Calculated properties

With HSE06, we obtain for substitutional antimony on the gallium site (SbGa) in zinc-blende GaAs [F-43m] an ε(2+/+) − Ev of 0.76 eV, an Ec − ε(2+/+) of 0.59 eV, an ε(+/0) − Ev of 1.10 eV and an Ec − ε(+/0) of 0.26 eV.